DFT results

formula & symmetry & case & functional & remark & result \\
\hline
bare wurtzite ZnO(10-10) & - & Si atom (in H2ISi; bonded to 2 H and I, and to O of the surface) of reacted SiH2I2 (split into H2ISi (on O and Zn) and I (on Zn)), coverage 0.75 per nm² & r²SCAN ΔSCF on r²SCAN+rVV10 geometries & not checked against measurements; other products may be lower & chemical shift of the silicon 2p3/2 binding energy relative to Si with 2 H and 2 I neighbours in SiH$_{2}$I$_{2}$ vapour -1.00 eV; initial-state contribution to the Si 2p3/2 core-level shift relative to Si bonded to 2 H and 2 I in gas-phase SiH$_{2}$I$_{2}$ -0.11 eV; final-state contribution to the Si 2p3/2 core-level shift relative to Si bonded to 2 H and 2 I in gas-phase SiH$_{2}$I$_{2}$ -0.89 eV \\
TaSi2 & P6222 & Cd migration by the interstitial mechanism & PBEsol on r²SCAN geometries & not checked against measurements & migration barrier E$_{m}$ (∥ [001]) 1.15 eV; barrier to long-range 3D migration 1.15 eV; highest saddle-point energy along the Cd diffusion path relative to bulk Cd 7.28 eV \\
SiC & P63mc & W on Si's site at the C core of the basal 90° Shockley partial, 4H polytype, Burgers vector 1/3⟨1-100⟩, line along ⟨11-20⟩, glide plane (0001), core structure: glide set, with the double-period reconstruction, one defect per 12.3 Å of line & r2SCAN & - & distance between tungsten and its closest atom in the bulk, charge +1 1.98 Å; Löwdin partial charge of W in the bulk for the +1 charge state 1.18 e; m$_{Hirshfeld}$(W) in the bulk, q = +1 0.67 Bohr magnetons \\
amorphous In-Ga oxide (In:Ga = 3:1) & - & O atom (bonded to 2 In and 1 Ga; 3.19 Å from the defect) at an O vacancy holding two H (charge 0; as two H on metals; the missing O was bonded to 2 In and 2 Ga; nearest metals Ga at 1.8 Å, In at 2.3 Å, Ga at 2.5 Å, In at 2.6 Å and Ga at 3.5 Å) & LAK on r²SCAN geometries & such values missed their lab check; a learned potential made the glass & ¹⁷O NMR quadrupolar coupling parameter C_Q 6.00 MHz \\